First-principles data

formula & space group & functional & remark & result \\
\hline
1T-palladium diselenide & - & DFT (r2SCAN) & doubtful & mean Fermi speed 4.972 10⁵ m/s \\
InZr2Ti & P4/mmm, No. 123 & PET-MAD-S 1.6 (machine-learned potential) & - & volume 21 Å^3/atom \\